First-principles data

crystal	symmetry	case	method	remark	result
Ge (germanium)	-	pair made of sulfur on a lattice site and an interstitial fluorine atom, in its lowest form at each charge	DFT (r2SCAN)	one charge would lose its carrier to a band	trap level Et − Ev (+/-) 0.52 eV; d(ET − EV)/dp, +1/-1 level -1 meV/GPa; d[EC − ε(+1/-1)]/dP 47 meV/GPa
TiSi₂ (titanium disilicide)	Cmcm, #63	Sᵢ diffusion, on the way S takes a site of Si and pushes that atom out	PBEsol on rescaled r2SCAN geometries	not checked against measurements; an unconverged hop may be higher	Em in the (010) plane (w/o ZPE) 0.96 eV; activation energy for migration in the (010) plane including r2SCAN zero-point energy 0.93 eV
amorphous In-Ga oxide (In:Ga = 1:2)	-	O atom (bonded to 1 In and 2 Ga; 2.86 Å from the defect) at an O vacancy holding one H (charge +1; as H on metal; the missing O was bonded to 1 In and 2 Ga; nearest metals Ga at 1.9 Å, In at 2.2 Å, Ga at 2.3 Å, Ga at 3.1 Å and Ga at 3.7 Å)	LAK on r2SCAN geometries	such values missed their lab check; a learned potential made the glass	¹⁷O quadrupolar coupling constant C_Q 4.43 MHz
reaction Rh(Me-amd)(CO)2* → Rh(CO)2* + Me-amd* on Rh(111) precovered with 23.5 B per nm²	-	1.57 nm² cell, Me-amd: N,N'-dimethylacetamidinate	optB88-vdW//rev-vdW-DF2	the same calculation in rev-vdW-DF2 missed its lab check on clean surfaces' barriers; the surface itself rearranges; an adsorbed state may be short-lived; the layer has a lower arrangement that the search missed; the search may have missed a lower arrangement of the layer; DFT didn't follow the whole path	ETS − EIS, with the adsorbed reactant as initial state 0.52 eV